Simulation summary

When the (010) surface of GdO2 (C2/m) (5.8 Å film) is calculated with hybrid DFT (HSE06), the valence band maximum below the vacuum level is 4.68 eV.
When the (010) surface plane of BiAlTe3 (P21/m) (12.4 Å thick) is calculated with DFT (r2SCAN), the valence band maximum below the vacuum level is 5.40 eV.
When the (010) surface plane of CsSnF3 (Pnma) (6.8 Å thick) is calculated with DFT (r2SCAN), the valence band maximum below the vacuum level is 4.63 eV.
We ran hybrid DFT (HSE06) on a sheet of Ga2Te5 and found that its valence band maximum below the vacuum level is 5.33 eV.
We ran DFT (r2SCAN) on a sheet of Mo3Re2S7Te3 (Cm) (1 layer) (remark: doubtful) and found that its valence band maximum below the vacuum level is 5.22 eV.
We ran hybrid DFT (HSE06) on a 2D sheet of Co3NiO8 (R-3m) (2 ML) and found that its valence band maximum below the vacuum level is 9.48 eV.
When the (100) surface plane of Cs2PbF2Cl2 (I4/mmm) (12.2 Å thick) is calculated with DFT (LDA), the valence band maximum below the vacuum level is 5.27 eV.
We ran HISS on the (001) surface of BiInS3 (Pnma) (6.5 Å film) and found that its valence band maximum below the vacuum level is 6.79 eV.
When the (11-20) surface plane of YbZn2As2 (P-3m1) (4.1 Å thick) is calculated with hybrid DFT (HSE06), the valence band maximum below the vacuum level is 4.74 eV.
When the (100) surface plane of MgZn2S2Te (Imm2) (6.0 Å thick) is calculated with DFT-PBEsol, the valence band maximum below the vacuum level is 5.19 eV.
We ran DFT (r2SCAN) on the (100) surface plane of Cs2OsCl5Br (I4mm) (10.9 Å thick) and found that its valence band maximum below the vacuum level is 5.42 eV.
When the (11-20) surface plane of InAl4P4As (R3m) (7.9 Å thick) is calculated with PBEsol+D3(BJ), the valence band maximum below the vacuum level is 5.48 eV.
When a 2D sheet of NpSeO5 (P21/m) (1-layer) is calculated with r²SCAN+D3(BJ), the valence band maximum below the vacuum level is 6.69 eV.
When Te_Se in a sheet of Hf2S3Se (1/6 substitution) is calculated with MS0, the valence band maximum below the vacuum level is 6.26 eV.
When the (010) surface plane of InGa3PAs3 (P1) (4.0 Å thick) is calculated with HSEsol, the valence band maximum below the vacuum level is 5.77 eV.
When the (010) surface plane of Rb4Au2O (C2/m) (6.5 Å thick) is calculated with hybrid DFT (HSE06), the valence band maximum below the vacuum level is 3.47 eV.